CsSbTe2 (R3m), shear strain of +3.6% between the [0001] and [11-20] directions / HSE / mean distance to the closest neighbouring atom 3.244 angstrom / d_min(Te–first shell) 3.075 angstrom / maximum distance from Te to its first-shell neighbors 3.107 angstrom
VRe7 (P4/mmm), with the lattice vectors of VW7 / r²SCAN / mean distance to the closest neighbouring atom 2.706 angstrom / mean Re-site bond distance (CN = 8) 2.731 angstrom
Zr4V5 (I4/mmm), on the lattice of Ta4V5 / r²SCAN / mean distance to the closest neighbouring atom 2.592 angstrom / mean Zr-site bond distance (CN = 14) 2.938 angstrom
TiAg6Al5 (Cmmm), +1.5% biaxial strain in the (001) plane, other dimensions held / r²SCAN / mean distance to the closest neighbouring atom 2.809 angstrom / d_min(Al–first shell) 2.759 angstrom / maximum distance from Al to its first-shell neighbors 3.004 angstrom